{"compound": "zinc-blende boron phosphide", "system": "Mg dopant on a B site (Mg_B), q = -1, n_def = 1 × 10²⁰ cm⁻³, no scattering by free carriers", "method": "PBEsol (partly with r2SCAN force constants) + T-matrix and Boltzmann transport", "remark": "the same calculation in r2SCAN missed its lab check on dopants that give free carriers", "lattice thermal conductivity at room temperature with defect scattering from the mass difference only [W m-1 K-1]": 403, "κL (300 K, defect IFC perturbation only) [W m-1 K-1]": 172}
{"compound": "gas-phase reaction Mg(SiH3)Cl → MgCl + SiH3", "method": "ωB97M(2)//PBE0-D3(BJ)", "remark": "not checked against measurements", "bond-breaking enthalpy at 298 K [kJ/mol]": 238.6}